Calculated properties

[r2SCAN meta-GGA] initially bare TiN(100), then modified (N replaced by 3 F: 5.6 per nm²), recoil ejection of TiF from the surface, kick along the outward normal to the group TiF as a whole, which has 1 Ti-N and 3 Ti-F bonds to the surface and whose Ti lies 0.74 Å below the highest atom, 0.71 nm² cell at 0 K: average QTAIM charge of the N atoms directly bonded to it before the impulse = -1.67 e